compound, symmetry, method, result
MgNb4VO12, P1, r2SCAN+U, volume 12.3 Å3/atom
La6Pt2N, P21/c, r2SCAN meta-GGA, electron count per formula unit in the interstitial region 0.12
Rb2Ag(CO3)2, C2/m, r2SCAN meta-GGA, O 2p electron count per atom (filled states) 4.8; band center ε_2p − E_VBM of occupied O states -3.62 eV
BaPdAuSb2, P21/m, r2SCAN+rVV10, DOS at the Fermi level 0.34 per eV per atom
ordered Ba0.75Ca0.25Te, Cmmm, r2SCAN+rVV10 shifted to the HSE06 gap, refractive index n_a at 589 nm 2.59; b-axis refractive index at 589 nm 2.58; refractive index at 589 nm for light polarized along c 2.58
CsTm(SeO3)Cl2, P21/c, r2SCAN meta-GGA, heat of formation -2.26 eV atom⁻¹
NaCuZrSe2S, Cmcm, r2SCAN meta-GGA, n-type DOS effective mass 1.0 m_e; N_C (300 K) 2.6e+19 per cm³; E_CB2 − E_CB1 0.01 eV; effective mass of holes 0.53 m_e; DOS effective mass m*_DOS (holes) 0.91 m_e; VB effective density of states at room temperature 2.2e+19 per cm³
Ti2PdAu, P4/mmm, r2SCAN meta-GGA, mean Ti Bader volume 11.0 Å^3; mean Pd Bader volume 19.7 Å^3; mean Au Bader volume 22.6 Å^3
Y4GeSe3, Cmmm, r2SCAN meta-GGA, real part of the dielectric constant at a wavelength of 633 nm 4.2; imaginary permittivity ε″ at 633 nm 5.1
BaMoOF4, Pbcm, r2SCAN+U, effective mass of electrons 3.50 m_e
Ti5Pd5Pt2, C2/m, r2SCAN meta-GGA, real part of the dielectric constant at a wavelength of 633 nm 5.0; imaginary permittivity ε″ at 633 nm 24
BaGa2, Imma, r2SCAN meta-GGA, average Bader charge of Ba 1.13 e; average Bader charge of Ga -0.57 e